- gaseous GaO2⁻, singlet, anion of: gallium dioxide: ωB97X-D3(BJ) Hirshfeld charge of the gallium atom 0.37 e, Hirshfeld charge per O atom -0.69 e
- gaseous GaBr⁺, doublet, cation of: gallium monobromide: ωB97X-D3(BJ) Hirshfeld charge of the gallium atom 0.86 e, Hirshfeld charge of the bromine atom 0.14 e, Hirshfeld spin population on the Ga atom 0.66, Hirshfeld spin population on the Br atom 0.34
- gaseous GaCl2I⁺, doublet, cation of: dichloroiodogallium: ωB97X-D3(BJ) Hirshfeld charge of the gallium atom 0.58 e, Hirshfeld charge per Cl atom -0.05 e, Hirshfeld charge of the iodine atom 0.52 e, Hirshfeld spin population on the Ga atom 0.02, Hirshfeld atomic spin population of each Cl 0.01, Hirshfeld spin population on the I atom 0.96
- gaseous GaCl2I⁻, doublet, anion of: dichloroiodogallium: ωB97X-D3(BJ) Hirshfeld charge of the gallium atom 0.11 e, Hirshfeld charge per Cl atom -0.38 e, Hirshfeld charge of the iodine atom -0.36 e, Hirshfeld spin population on the Ga atom 0.64, Hirshfeld atomic spin population of each Cl 0.10, Hirshfeld spin population on the I atom 0.16
- gaseous GaH2(SMe)⁻, doublet, anion of: dihydrido(methanethiolato)gallium: ωB97X-D3(BJ) Hirshfeld charge of the gallium atom -0.15 e, Hirshfeld charge of each terminal hydrogen attached directly to the central gallium -0.21 e, Hirshfeld charge on the methanethiolato ligand -0.44 e, Hirshfeld spin population on the Ga atom 0.76, Hirshfeld spin density on each terminal H of the central Ga atom 0.06, Hirshfeld spin population on the methanethiolato ligand 0.12
- gaseous GaMe(CF3)⁻, singlet, anion of: methyl(trifluoromethyl)gallium: ωB97X-D3(BJ) Hirshfeld charge of the gallium atom -0.14 e, net Hirshfeld charge on the Me ligand -0.36 e, trifluoromethyl group charge (Hirshfeld) -0.49 e
- gaseous GaH(NH3)⁻, doublet, in loosely held pieces, anion of: amminehydridogallium: ωB97X-D3(BJ) (remark: the ion is at best metastable) Hirshfeld charge of the gallium atom -0.67 e, Hirshfeld spin population on the Ga atom 0.91
- gaseous GaF3(SMe2)⁺, doublet, in loosely held pieces, cation of: (dimethyl sulfide)trifluorogallium: ωB97X-D3(BJ) Hirshfeld charge of the gallium atom 0.87 e, lowest net atomic charge on F from Hirshfeld population analysis -0.28 e, highest Hirshfeld charge on any F atom -0.25 e, Hirshfeld spin population on the Ga atom 0.00, lowest spin population on an individual fluorine atom from Hirshfeld analysis 0.00, maximum Hirshfeld spin population on a single F atom 0.03
- gaseous GaCl2(NC4H8)⁻, doublet, anion of: dichloro(pyrrolidino)gallium: ωB97X-D3(BJ) Hirshfeld charge of the gallium atom 0.17 e, Hirshfeld charge per Cl atom -0.39 e, Hirshfeld charge on the pyrrolidino ligand -0.38 e, Hirshfeld spin population on the Ga atom 0.67, Hirshfeld atomic spin population of each Cl 0.09, Hirshfeld spin population on the pyrrolidino ligand 0.14
- gaseous Ga(iPr)⁺, doublet, cation of: isopropylgallium: ωB97X-D3(BJ) Hirshfeld charge of the gallium atom 0.69 e, Hirshfeld charge q(iPr) 0.31 e, Hirshfeld spin population on the Ga atom 0.35, Hirshfeld spin population on the isopropyl ligand 0.65
- gaseous Ga(OEt)⁺, doublet, cation of: ethoxogallium: ωB97X-D3(BJ) Hirshfeld charge of the gallium atom 0.70 e, partial charge of the coordinated ethoxy group in the Hirshfeld scheme 0.30 e, Hirshfeld spin population on the Ga atom 0.01, Hirshfeld spin population of the ethoxide ligand 0.98
- gaseous GaHEt, name: ethylhydridogallium: ωB97X-D3(BJ) Hirshfeld charge of the gallium atom 0.29 e, Hirshfeld charge of the monatomic H ligand on the Ga center -0.14 e, Hirshfeld charge of the ethyl ligand -0.15 e, Hirshfeld spin population on the Ga atom 0.74, net Hirshfeld spin population at the lone H ligand of the central Ga 0.10, Hirshfeld spin population of the C2H5 ligand 0.16